Simulation summary

We ran DD-PBE0 on interstitial oxygen in amorphous indium gallium zinc oxide (In:Ga:Zn = 1:3:2) (at a site where it rests at charge 0 as a peroxide ion, with O bonded to Ga at 1.94 Å, Ga at 2.12 Å, and O bonded to Zn at 2.02 Å, Ga at 2.16 Å, Zn at 2.19 Å, Fermi level at the conduction band minimum, against ½O2) (remark: a learned potential made the glass; not checked against measurements, and a related check on crystals missed; a single hole may be bound too weakly; one site in one model; a lower form of another sort isn't counted) and found that its formation energy (charge -1) is -0.92 eV. When a short-circuited Ru(0001)/wurtzite AlN(0001)/Ru(0001) capacitor (8 cation planes thick, hcp Ru strained to fit the film, abrupt single-domain model, with 1/3 N added for each outermost cation at its top interface, polarized away from the top interface, planes counted from the interface that the polarization points away from) is calculated with r2SCAN+rVV10 (remark: not checked against measurements), the out-of-plane polar cation-anion offset in cation plane 7 is 0.60 Å and the out-of-plane polar cation-anion offset in cation plane 8 is 0.64 Å. When an O atom (bonded to 1 In and 2 Ga; 1.97 Å from the defect) at an O vacancy (charge +2; the missing O was bonded to 3 Ga; nearest metals Ga at 2.1 Å, Ga at 2.3 Å, Ga at 2.7 Å, Ga at 2.7 Å and Ga at 3.8 Å) in amorphous In-Ga oxide (In:Ga = 1:5) is calculated with DFT (r2SCAN) (remark: such values missed their lab check; a learned potential made the glass), the quadrupole coupling C_Q of ¹⁷O is 4.93 MHz and the field-gradient asymmetry η is 0.79. We ran hybrid DFT (HSE06) on Si on Hf's site near the interface of monoclinic HfO2(001) on amorphous SiO2 (0.4 Å into the monoclinic HfO2 from interface 2, at a site bonded to 7 O) (remark: one site in one model; a metastable level; includes a wider rearrangement of the stack; this method missed its lab check; includes rebonding) and found that its vertical level above valence band of monoclinic HfO2 (charge -1 to 0) is 4.13 eV, its relaxation energy after the vertical transition (charge -1 to 0) is 1.34 eV and its mass-weighted displacement ΔQ between the charge states (0/-1) is 10.1 amu^½ Å. When a Cl atom (bonded to 3 Zr of the surface) of the adsorbed product of the step SiCl3* → SiCl2* + Cl* (earlier: Si2Cl6 dissociates at its bond to SiCl3; SiCl3 = trichlorosilyl) on bare m-ZrO2(-111) surface (θ = 0.75 nm⁻²) is calculated with HSE06 ΔSCF on r2SCAN+rVV10 geometries (remark: its lab check passed, but had no case like this; the product may have lower forms), the core-level Cl 2p3/2 binding energy (from the vacuum level of the adsorbate-free surface, calibrated to one measured line) is 204.30 eV. When a Ta atom (in C6H19N3OTa; bonded to O and 3 N, and to 2 O of the surface) of the adsorbed product of the step O-Ta(NMe2)4* + H2O → O-Ta(NMe2)3(OH)* + HNMe2 (earlier: Ta(NMe2)5 binds at O-H and loses NMe2 as HNMe2) on hydroxylated monoclinic HfO2(-111) surface (2.3 terminal OH/nm², 2.3 bridging OH/nm²) (θ = 0.76 nm⁻²) is calculated with HSE06 ΔSCF on r2SCAN+rVV10 geometries (remark: its lab check passed, but had no case like this; its calibration, in a metal, may not carry over; the product may have lower forms; less sure for a transition metal in a compound), the core-level Ta 4f7/2 binding energy (from the vacuum level of the adsorbate-free surface, calibrated to one measured line) is 30.64 eV. We ran harmonic transition-state theory on optB88-vdW//rev-vdW-DF2 on the reaction RhCp(CO)2* → Rh(CO)2* + (Cp)* on Rh(100) (remark: the same calculation in rev-vdW-DF2 missed its lab check on barriers) and found that its log10 of the backward rate constant in s⁻¹ (300 °C, per site at unit coverages) is 3.4 and its log10 of the reaction probability per collision from the gas (300 °C) is 0.0. We ran RPBE//rev-vdW-DF2 on breakdown of CCHCCC already adsorbed on Al/Ru-terminated RuAl(110) into CCHCC* and adsorbed C and found that its activation barrier from the adsorbed reactant is 1.06 eV. We ran r2SCAN+rVV10 on lone yttrium adatom on suspended monolayer 1H-MoSe2 with one Mo and three of its coordinating Se atoms missing, cut from the upper surface (where the adatom comes to rest after approaching the upper face) and found that its Bader charge of Y is 1.69 e, its Hirshfeld moment of Y is 0.12 μB, its net spin moment is 1 μB, its shortest Y-Se distance is 2.70 Å and its shortest Y-Mo distance is 2.98 Å. We ran BEEF-vdW on rev-vdW-DF2 geometries on an ordered monolayer of the phosphonic acid C12H24F3O3P (R-PO(OH)2 → RPO3H* + ½ H2, R = 12,12,12-trifluorododecyl) on clean Co(0001) (coverage 4.76 molecules nm⁻², 1 per surface cell) (remark: not checked against measurements) and found that its reaction energy per molecule (from the uncoated surface and the gas, negative if favourable) is -1.77 eV and its work function of the uncoated surface is 5.13 eV. When Hg_Ti in tetragonal SrTiO3 (space group I4/mcm, tetragonal) (total spin moment of 1 μB in the -1 charge state and 0 μB in the -2 charge state) is calculated with hybrid DFT (HSE06) (remark: one charge is never the lowest (negative U); depends on the cell's size; may include a distortion of the host itself; such values missed their lab check), the emission width at 0 K (electron capture at charge -1) is 0.51 eV. We ran ωB97M-V//ωB97X-D3(BJ) on the gas-phase ion-pair formation e⁻ + MgCp(SiMe3) → MgCp⁻ + SiMe3⁺ + e⁻ (remark: not checked against measurements) and found that its thermochemical threshold energy at 0 K is 7.60 eV. When the reaction Si-O + HBr → Si-Br + H-O of one molecule with one Si-O bond in a-SiO_x with x = 1.75 (simulation cell: Si40O70) (average of 3 typical bonds) is calculated with r2SCAN+rVV10 (remark: barely checked against measurements; the glass is a bond-switching model; probably about 0.2 eV too low, to judge by coupled cluster on molecules; at some sites the attacked bond doesn't fully break; at some sites a higher saddle may lie on the way), the transition-state energy (relative to the free gas and the empty glass) is 1.56 eV and the activation barrier (from the molecule's lowest state beside the bond) is 1.40 eV. When an O atom (bonded to 3 Ga; 3.45 Å from the defect) at interstitial H (charge -1; as a hydroxyl; nearest metals Zn at 2.5 Å, Ga at 2.5 Å, Ga at 2.6 Å, Ga at 2.6 Å and Ga at 2.8 Å) in amorphous Ga-Zn-O with Ga:Zn = 5:1 is calculated with HSE06 on r2SCAN geometries (remark: such values missed their lab check; a learned potential made the glass; metals trap two of the electrons), the quadrupole coupling C_Q of ¹⁷O is 5.66 MHz. When a Si vacancy (charge -1; spin moment 1 μB; 4.6 Å into the Si from the interface; nearest its centre are Si at 0.8 Å, Si at 2.1 Å and Si at 2.2 Å) in a stack of HfO2/Si(001) interface is calculated with PBEsol on HSE06 geometries (remark: atoms' shifts narrowly missed their lab check; one small model of the interface; atoms move off their sites), the initial-state Si 2p binding-energy shift caused by the defect (mean over 2 atoms 4.0 Å from the defect's centre, the lower in value of 2 sorts there) is -0.34 eV, the initial-state Si 2p binding-energy shift caused by the defect (one atom 4.0 Å from the defect's centre, the higher in value of 2 sorts there) is -0.18 eV and the initial-state Si 2p binding-energy shift caused by the defect (one atom 4.2 Å from the defect's centre) is -0.22 eV. We ran harmonic transition-state theory on optB88-vdW//rev-vdW-DF2 on the reaction Ni(CH2CHCH2)2* → Ni(CH2CHCH2)* + CH2CHCH2* on Ni-terminated δ-Ni2Si(100) (axes b < a < c) precovered with 4.8 I per nm² (1.05 nm² cell) (remark: the same calculation in rev-vdW-DF2 missed its lab check on clean surfaces' barriers; close to its periodic image, so may depend on the cell's size; the layer rearranges into a higher form than its reference, and a lower one may exist; may be too fast, as any rise to the separated fragments isn't counted) and found that its log10 of the forward rate constant in s⁻¹ (200 °C) is 6.5, its log10 of the forward rate constant in s⁻¹ (300 °C) is 7.4 and its log10 of the forward rate constant in s⁻¹ (400 °C) is 8.1. We ran rev-vdW-DF2 on Al(iPr-amd)I adsorbed on Al-terminated Ni2Al3(10-11) (iPr-amd: N,N'-diisopropylacetamidinate) (remark: some starts fell apart, so it may be short-lived) and found that its shortest bond from adsorbate Al to surface Al is 2.52 Å, its shortest bond from adsorbate C to surface Al is 2.08 Å, its shortest bond from adsorbate N to surface Al is 2.02 Å, its Al-C bond length within the adsorbate is 2.51 Å, its longest C-C bond length within the adsorbate is 1.53 Å and its Al-N bond length within the adsorbate is 1.97 Å. When the band of the Si-O stretch of OH bonded to Si (mixed with the bend of OH bonded to Si; motion of the slab's own bonds; the 3rd highest in wavenumber of 3 such; one mode per cell) at the reacting site after the step O-H* + SiPh(OMe)3 → O-SiPh(OMe)2* + MeOH on SiO2(101) (α-cristobalite, 4.9 single silanols/nm²) (computational cell 1.6 nm² in area) is calculated with rev-vdW-DF2 (remark: not checked against measurements; the product may have lower forms), the infrared intensity (per cell, field normal to the surface) is 41 km/mol. We ran hybrid DFT (HSE06) on Pt_Zn in ZnO (global-minimum configuration found for each charge state) (remark: the spin is unsure; not checked against measurements) and found that its lowest principal value of the elastic dipole (positive if it expands the crystal) (charge +2, Fermi level at the valence band top) is 7.4 eV, its middle principal value of the elastic dipole (positive if it expands the crystal) (charge +2, Fermi level at the valence band top) is 14.3 eV and its highest principal value of the elastic dipole (positive if it expands the crystal) (charge +2, Fermi level at the valence band top) is 14.3 eV. When the gas-phase conversion of Ni(CH2CHCH2)2 to Ni(CH2CHCH2)(CH3S) via protonolysis by CH3SH with release of CH3CHCH2 is calculated with ωB97X-D3(BJ), the reaction entropy at 298 K and 1 bar is 20.9 J/(mol K) and the zero-point contribution to the reaction enthalpy is 5.4 kJ/mol. We ran hybrid DFT (HSE06) on an O atom (bonded to 2 Si at 1.61 to 1.63 Å with an angle of 159°; 2.3 Å from the defect's centre; 0.1 Å into the Si0.75Ge0.25 from the Si0.75Ge0.25/SiO2 interface at the channel's lower face) at a Si dangling bond (backed by two Ge and one O) with added S (charge 0; spin moment 1 μB; 0.8 Å into the amorphous SiO2 from the Si0.75Ge0.25/SiO2 interface at the channel's lower face) in a stack of HfO2/SiO2 gate stack on Si0.75Ge0.25(001) biaxially strained to Si (remark: one small model of the interface; the alloy is an ordered stand-in) and found that its intrinsic-atomic-orbital (IAO) charge of O (ground state) is -0.91 e. When a C atom (bonded to O and 2 C; one of 2 alike) of intact adsorbed acetylacetone (enol) on Al2O3 (amorphous, 7.2 surface OH per nm²) (θ = 0.90 nm⁻²) is calculated with PBEsol ΔSCF on r2SCAN+rVV10 geometries (remark: not checked against measurements; one small patch, and a learned potential made the glass; the surface is metastable, as it has a lower form; less sure, as electrons probably drifted into a level that the hole pulls down), the core-level C 1s binding-energy shift (relative to C bonded to O and 2 C in gaseous Hacac, C-O 1.25 Å, C-C 1.43 to 1.50 Å) is 0.07 eV. When a C atom (in CH3Al; bonded to 3 H and Al, and to Ti of the surface) of the adsorbed product of the step AlMe2* → AlMe* + Me* (earlier: AlMe3 monomer dissociates at its bond to Me) on bare TiN(100) (coverage 0.86 per nm²) is calculated with r2SCAN on r2SCAN+rVV10 geometries (remark: the program warned about the relaxation's electronic state; the product may have lower forms), the Bader charge of C (ground state) is -0.80 e, the Bader charge of C (with the core hole, counting its charge) is -1.36 e and the adsorbate's gain of Bader electrons with the core hole (which overstates the charge transfer) is 0.66. We ran PW6B95-D3(BJ)//ωB97X-D3(BJ) on an intermediate of the gas-phase ligand exchange ScCp2Cl + AlH3 → ScHCpCl + AlH2Cp (singlet state, old and new bonds both present) (remark: not checked against measurements) and found that its enthalpy at 298 K relative to the separated reactants is -84.6 kJ/mol.